monoclinic Li14Si3O13 (C2, No. 5) / the RPA on the volume (on PBEsol's orbitals) / RPA equilibrium volume: 9.28 Å^3/atom
Ba2MgTeO6 (Fm-3m) / DFT-r2SCAN / density ρ: 6.44 g/cm³ / signed distance to the hull of all other phases (positive above): -88 meV per atom / atomization energy per atom: 5.03 eV atom⁻¹